crystal; space group; case; theory; remark; result
hexagonal CNa2SSr2; P-6; point defect Br(S) (site 2 of 3), 1 of 6 replaced; PBE+D3(BJ); doubtful: the moment doesn't fit the electron count, so bands are partly filled on this k-mesh; "M_tot per cell 0.555 μB; highest spin moment of any atom 0.038 μB"
HNaO; -; point defect P(O) in a sheet, dopant: P, 25%; DFT (PBEsol); -; "M_tot per cell 1 μB; highest spin moment of any atom 0.311 μB"
4H-CSi; -; neutral point defect C(i), cell size N_atoms = 32; DFT (PBEsol); doubtful: the moment doesn't fit the electron count, so bands are partly filled on this k-mesh; "M_tot per cell 0.818 μB; highest spin moment of any atom 0.335 μB"
Bi2O2Se; I4/mmm; Sb substituting for Se, 1 in 5; WC; doubtful: the moment doesn't fit the electron count, so bands are partly filled on this k-mesh; "M_tot per cell 0.804 μB; highest spin moment of any atom 0.184 μB"
rhombohedral Li2NbO6Ta; R3; neutral point defect Ta(Li) (site 1 of 2), cell size N_atoms = 40; BLYP; doubtful; "M_tot per cell 0.256 μB; highest spin moment of any atom 0.041 μB"
Ge3Si3N8; R3; neutral N vacancy (next to 3 Ge), 28-atom cell; vdW-DF-cx; -; "M_tot per cell 0.932 μB; highest spin moment of any atom 0.114 μB"
Ga3AlAs4; P-42m; Fe substituting for Ga (site 2 of 2), under -1.2% of biaxial strain in the (001) plane, 1 in 12; WC; doubtful: the moment doesn't fit the electron count, so bands are partly filled on this k-mesh; "M_tot per cell 3.889 μB; highest spin moment of any atom 2.861 μB"
trigonal ordered CdCl1.5Br0.5; P3m1; point defect O(Br), 1 of 4 replaced; DFT-LDA; -; "M_tot per cell 0.996 μB; highest spin moment of any atom 0.621 μB"
orthorhombic NbO6Pb2Sc; Amm2; point defect N(O) (next to 1 Nb, 1 Pb and 1 Sc), dopant: N, 16.7%; DFT (PBE); doubtful: the moment doesn't fit the electron count, so bands are partly filled on this k-mesh; "M_tot per cell 0.810 μB; highest spin moment of any atom 0.399 μB"
trirutile F6Li2Ti; -; point defect Fe(Ti), 1 of 4 replaced; r2SCAN meta-GGA; -; "M_tot per cell 4 μB; highest spin moment of any atom 3.160 μB"
orthorhombic HfO4Sn; Cmmm; point defect N(O) (next to 2 Hf and 1 Sn), 6.25% N-doped, -0.8% (010) epitaxial strain ({110} in tetragonal indexing); DFT (PBEsol); -; "M_tot per cell 1 μB; highest spin moment of any atom 0.507 μB"
hexagonal ordered W0.5Mo0.5S2; P-6m2; neutral point defect v(Mo), cell size N_atoms = 24; rVV10; doubtful: the moment doesn't fit the electron count, so bands are partly filled on this k-mesh; "M_tot per cell 1.809 μB; highest spin moment of any atom 0.261 μB"
rock salt FLi; -; neutral point defect v(Li), cell size N_atoms = 32; DFT (PBE); -; "M_tot per cell 1 μB; highest spin moment of any atom 0.080 μB"
monoclinic InO7ScSi2; C2; point defect Ga(Si), 1 of 6 replaced; DFT (PBEsol); -; "M_tot per cell 1 μB; highest spin moment of any atom 0.289 μB"
MoTe2; -; point defect Sb(Te) in a sheet, dopant: Sb, 12.5%; HSE06 hybrid DFT; doubtful: the k-mesh, or the interpolation on it, may be too coarse; "M_tot per cell 0.000 μB; highest spin moment of any atom 0.000 μB"
Mg2SnS4; Pnma; Au substituting for Mg (site 1 of 2), 1 in 8; DFT (PBE); -; "M_tot per cell 1.001 μB; highest spin moment of any atom 0.288 μB"
SrHfO3; Pnma; Ta substituting for Hf, 1 in 8; r2SCAN meta-GGA; doubtful: the moment doesn't fit the electron count, so bands are partly filled on this k-mesh; "M_tot per cell 0.630 μB; highest spin moment of any atom 0.175 μB"
rhombohedral ordered Na0.8Li0.2F; R-3m; point defect Hg(Na) (site 1 of 2), 1 of 12 replaced; DFT (PBEsol); doubtful; "M_tot per cell 0.125 μB; highest spin moment of any atom 0.030 μB"
ordered AlSe0.5S0.5; -; neutral point defect v(Al) (next to 1 Al and 3 Se) in a sheet, cell size N_atoms = 36; PBE+D3; -; "M_tot per cell 0.995 μB; highest spin moment of any atom 0.066 μB"
monoclinic Al3GaO8Zn2; Cm; neutral point defect v(Zn) (site 2 of 2), cell size N_atoms = 28; DFT (PBE); -; "M_tot per cell 2 μB; highest spin moment of any atom 0.286 μB"
cubic AgCu4Sm; F-43m; point defect Au(Ag), 1 of 4 replaced; DFT (PBEsol); not the ground state; "M_tot per cell 23.39 μB; highest spin moment of any atom 5.455 μB"
SrTiGeO5; P21/c; neutral Sr vacancy, 32-atom cell; DFT (PBEsol); doubtful; "M_tot per cell 0.000 μB; highest spin moment of any atom 0.499 μB"
tetragonal FeHgPt2; P4/mmm; neutral point defect v(Hg), cell size N_atoms = 32; DFT (PBE); doubtful; M_tot per cell 29.45 μB
rhombohedral ordered InAs0.75Sb0.25; R3m; point defect Cd(In) (site 1 of 4), dopant: Cd, 25%; DFT-LDA; doubtful; "M_tot per cell 0.150 μB; highest spin moment of any atom 0.124 μB"
LaYTa2O8; P2; Cl substituting for O (site 1 of 4), 12.5% Cl; DFT (PBE); -; M_tot per cell 1 μB
trigonal C2SiZr; P3m1; point defect N(C) (site 2 of 6), 1 of 24 replaced; DFT (PBEsol); doubtful: the moment doesn't fit the electron count, so bands are partly filled on this k-mesh; "M_tot per cell 0.512 μB; highest spin moment of any atom 0.018 μB"
trigonal MgO3Zn2; P-3m1; neutral point defect v(Zn), in-plane biaxial strain of +3%, (0001) orientation (pseudocubic {111}), 24-atom simulation cell; DFT (PBE); -; "M_tot per cell 2 μB; highest spin moment of any atom 0.168 μB"
cubic SrTiO3; Pm-3m; neutral O interstitial, 40-atom cell; DFT (PBE); -; "M_tot per cell 2 μB; highest spin moment of any atom 0.985 μB"
Ga5AlAs5Sb; P3m1; Ge substituting for As (site 1 of 5), 20% Ge; DFT (PBE); doubtful; "M_tot per cell 0.000 μB; highest spin moment of any atom 0.000 μB"
2H-SSeW; P6_3mc; point defect Sb(Se), 1 of 8 replaced; PBE+D3(BJ); doubtful: the moment doesn't fit the electron count, so bands are partly filled on this k-mesh; "M_tot per cell 0.656 μB; highest spin moment of any atom 0.067 μB"
trigonal As2In6P3Sb; P31m; point defect Pb(In) (next to 1 As and 3 P), dopant: Pb, 16.7%; HSE06 hybrid DFT; doubtful; "M_tot per cell 0.250 μB; highest spin moment of any atom 0.024 μB"
monoclinic ordered Ga0.75Al0.25N; Pm; point defect Pb(Al), 1 of 4 replaced; DFT-LDA; -; "M_tot per cell 0.926 μB; highest spin moment of any atom 0.183 μB"